Within DFT (r2SCAN), Ce1 O4 Ra2 (#55) is found to have a NN Ce–O separation of 2.19 Å and a NN Ra–O separation of 2.76 Å.